LAK on r2SCAN geometries predicts that a Ga atom (bonded to 4 O at 1.84 to 1.91 Å) in amorphous InGaZnO4 (cooled at 3 K/ps) (defect-free, quenched sample 8) (remark: such values missed their lab check; a learned potential made the glass) has a gallium-71 quadrupolar coupling C_Q of -20.7 MHz.
ωB97M-V//ωB97X-D3(BJ) predicts that Br⁻ formation from gaseous NFBr by electron-induced ion-pair dissociation, leaving NF⁺ (remark: not checked against measurements) has an E<sub>th</sub> (thermochemical, 0 K) of 10.38 eV.
hybrid DFT (HSE06) predicts that the Fe<sub>In</sub> defect in cubic In<sub>2</sub>O<sub>3</sub> (minimum-energy configuration at every charge state) (remark: the supercell may bias an open shell's anisotropy; not checked against measurements) has a biaxial strain coefficient of the formation energy ((001) plane, tensile strain positive) in charge state +2, Fermi energy at the valence-band maximum of 95 meV/%, a minimum ∂E<sub>form</sub>/∂ε over orientations, uniaxial tension along [110] with lateral relaxation, charge state +2, Fermi level at E<sub>v</sub> of 4 meV/% and a maximum strain derivative of the defect formation energy over orientations, uniaxial tension along [110], charge state +2, Fermi level at the VBM of 60 meV/%.
DFT (r2SCAN) gives an O atom (bonded to 1 In, 1 Ga and 1 Zn; 3.56 Å from the defect) at interstitial H (charge +1; as a hydroxyl; nearest metals Zn at 2.5 Å, In at 2.7 Å, Zn at 2.8 Å, Ga at 3.0 Å and Zn at 3.0 Å) in amorphous In-Ga-Zn-O (In:Ga:Zn = 1:3:2) (remark: not checked against measurements; a learned potential made the glass; without the cell's charged background, about 0.2 eV higher per unit of positive charge; with the core hole its sign may differ) an initial-state O 1s core-level binding energy shift relative to the O average in the defect-free film of 0.06 eV and an initial-state O 1s core-level binding energy shift relative to the same atom in the defect-free structure of 0.12 eV.
rev-vdW-DF2 predicts that the sublimation Cu2(iPr-amd)2(s) → Cu2(iPr-amd)2(g) (molecular crystal, space group C2/c, Z = 4 in the primitive cell) (remark: this method missed its lab check on differences between like compounds; probably too high, as the crystal has no thermal expansion or disorder; a very soft mode may overstate the entropy and pressure) has an entropy of sublimation at 298 K and 1 bar of 247 J/(mol K).
r2SCAN+rVV10 gives a C atom (in a molecule with no bond to the surface; bonded to 3 H and C; one of 4 alike) of intact adsorbed SiH2(NEt2)2 on amorphous SiO<sub>2</sub> surface with Si-CH<sub>3</sub> species at an areal density of 4.1 nm⁻² (areal coverage of 0.69 per square nanometer) (remark: one small patch, and a learned potential made the glass) an internuclear distance of the carbon-hydrogen bond of 1.09 angstrom, a bond length d(C-C) of 1.52 angstrom and a height above the topmost non-hydrogen atom of the adsorbate-free surface of 0.9 angstrom.
transition-state theory on optB88-vdW//r2SCAN+rVV10 gives the reaction iPrOH → C3H7O* + H* (by C-H scission; iPrOH = isopropanol) on clean Mo(110) (in-plane cell area 1.12 nm², pressure of the gas 10 Pa) (remark: r2SCAN+rVV10 missed its lab check on sticking probabilities; with estimated vibrations) a log10 of the rate constant from the adsorbed state in s⁻¹ at 250 °C of 7.0.
optB88-vdW on rev-vdW-DF2 geometries predicts that an ordered monolayer of the thiol C11H24S (R-SH → RS* + ½ H2, R = undecyl) on clean Ag(111) (Γ = 5.56 molecules nm⁻², 2/cell) (remark: not checked against measurements; without the metal adatoms that real thiolates bind) has a monolayer formation energy per molecule from the uncoated substrate and the vapor (negative values favorable) of -1.92 eV.
rev-vdW-DF2 predicts that SiI<sub>2</sub> on the Ni/Si-terminated NiSi(010) surface (b < a < c setting) has a ΔZPE_ads of 0.04 eV, a net charge of the adsorbed species by Bader analysis of -0.26 e, a change in work function due to adsorption of one adsorbate per 1.16 nm² of -0.23 eV and a maximum harmonic vibrational wavenumber of the adsorbate of 342 cm-1.
PBE0-D3(BJ) predicts that the gas-phase reaction NbCl5(NHMe2) → NbCl5 + HNMe2 has a Nb-N internuclear distance to the outgoing ligand in the undissociated reactant of 2.399 angstrom, a total Wiberg-Mayer bond order to the dissociating ligand of 0.34, a relaxed bond force constant k<sub>relaxed</sub> for the bond that dissociates of 87 N/m, a Bader charge of the leaving ligand in the reactant of 0.13 e and a vertical bond dissociation energy, electronic energy only of 164 kJ mol⁻¹.
scalar-relativistic ωB97M-V predicts that the isolated neutral Cu–In diatomic system (lowest-energy state found, separate α and β spatial orbitals) (remark: unlike r2SCAN's) has a number of spin-up minus spin-down electrons with the atoms 0.45 Å apart of 0.00 and a number of spin-up minus spin-down electrons with the atoms 1.5 Å apart of 0.00.
DFT (r2SCAN) gives B bound to a monovacancy in Ru (P6<sub>3</sub>/mmc, #194) (remark: not checked against measurements) a log₁₀ c<sub>v</sub> for 50% B trapping at 100 °C (c<sub>v</sub> in vacancies per host atom) of -26.2, a log₁₀ c<sub>v</sub> for 50% B trapping at 400 °C (c<sub>v</sub> in vacancies per host atom) of -15.3 and a log₁₀ c<sub>v</sub> for 50% B trapping at 800 °C (c<sub>v</sub> in vacancies per host atom) of -10.3.
DFT (r2SCAN) gives RuAl (Pm-3m, #221) (uniaxial tension along [111] superimposed on a constant hydrostatic tensile stress of 2 GPa, other stress components relaxed, stress and strain relative to the hydrostatic state) (remark: run without spin, though a magnetic state lies lower at the highest stress) a volumetric strain at a tensile strain of 1% of 0.5 %, a volumetric strain at a tensile strain of 2.5% of 1.2 %, a volumetric strain at a tensile strain of 5% of 2.5 %, a volumetric strain at a tensile strain of 7.5% of 3.7 %, a volumetric strain at a tensile strain of 10% of 4.8 % and a volumetric strain at a tensile strain of 12.5% of 5.9 %.
r2SCAN+rVV10 gives S_Se in free-standing monolayer Janus 2H-MoSSe a stable charge state at midgap Fermi level of 0.00 e.
collision-limit rate theory on PBE0-D3(BJ)//ωB97X-D3(BJ) predicts that the ligand redistribution NbCl<sub>5</sub>(g) + BH<sub>3</sub>(g) → NbHCl<sub>4</sub>(g) + BH<sub>2</sub>Cl(g) (remark: not checked against measurements; no saddle was found, and the real rate may be far lower) has a common logarithm of an upper bound on the second-order rate coefficient in cm³ molecule⁻¹ s⁻¹ at 100 °C in the infinite-pressure limit of -9.2, a common logarithm of an upper bound on the second-order rate coefficient in cm³ molecule⁻¹ s⁻¹ at 200 °C in the infinite-pressure limit of -9.2, a common logarithm of an upper bound on the second-order rate coefficient in cm³ molecule⁻¹ s⁻¹ at 300 °C in the infinite-pressure limit of -9.1 and a common logarithm of an upper bound on the second-order rate coefficient in cm³ molecule⁻¹ s⁻¹ at 400 °C in the infinite-pressure limit of -9.1.
optB88-vdW//rev-vdW-DF2 predicts that Ti(C2H5)CpCl2 adsorbed on Al-terminated Al3Ti(110) (remark: the same calculation in rev-vdW-DF2 missed its lab check; a bond is so stretched that an adsorbate may be little more than its pieces) has a formation energy w.r.t. Ti(s) + CH<sub>4</sub>(g) + HCl(g) + H<sub>2</sub>(g) of 2.36 eV.